First-principles data

* (101) surface of α-cristobalite SiO2 with a single-silanol density of 4.9 nm⁻², C atom (bonded to H, 2 C and Y; one of 12 alike) of intact adsorbed Y(MeCp)3, adsorbate coverage of 0.61 per nm²: r2SCAN ΔSCF on r2SCAN+rVV10 geometries (remark: not checked against measurements) core-level C 1s binding-energy shift (relative to C bonded to H, 2 C and Y in gaseous Y(MeCp)3, a mean over 12 such atoms) -0.43 eV, initial-state part of the C 1s shift (relative to C bonded to H, 2 C and Y in gaseous Y(MeCp)3, a mean over 12 such atoms) 0.13 eV, final-state (screening) part of the C 1s shift (relative to C bonded to H, 2 C and Y in gaseous Y(MeCp)3, a mean over 12 such atoms) -0.56 eV
* amorphous In-Ga-Zn oxide (In:Ga:Zn = 1:1:2), In atom (with a share of the trapped electrons; neighbours O at 2.15, 2.24, 2.25 and 2.37 Å; nearest metal Ga at 2.76 Å; 2.87 Å from the defect) at interstitial H (charge -1; as a hydroxyl; nearest metals Zn at 2.4 Å, In at 2.6 Å, In at 2.7 Å, Ga at 2.9 Å and Zn at 2.9 Å): LAK ΔSCF on r2SCAN geometries (remark: not checked against measurements; a learned potential made the glass; it may ionize in a larger cell; metals trap two of the electrons, and in HSE06 such forms are almost never as stable as charge +1; includes a lasting rearrangement of the glass; without the cell's charged background, about 0.2 eV higher per unit of positive charge) core-level In 3d binding-energy shift (relative to its element's mean in the defect-free film) -0.43 eV
* amorphous form of In2O3, In atom (bonded to 5 O; to 6 O without the defect; 2.46 Å from the defect) at an O vacancy holding one H (charge +1; as H on metal; the missing O was bonded to 4 In; nearest metals In at 2.3 Å, In at 2.4 Å, In at 2.5 Å, In at 2.5 Å and In at 3.0 Å): LAK on r2SCAN geometries (remark: such values missed their lab check, which had only other elements; a learned potential made the glass; the sign means little, as η is near 1) quadrupole coupling C_Q of ¹¹⁵In -264 MHz
* AlN(10-10), with one F on each top Al and one H on each top N, etch step *Al + *NH2 + HF(g) → *Al-F + NH3(g) (HF turning NH2 into NH3; once the site has reacted with 1 HF), 0.93 nm² cell: RPBE//r2SCAN+rVV10 (remark: not checked against measurements) adsorption energy before reaction (negative if bound) -0.18 eV, reaction energy (from the separated reactants to the separated products) -1.22 eV, reaction energy (from the separated reactants to the adsorbed products, before desorption) -1.70 eV, desorption energy of the gaseous product 0.48 eV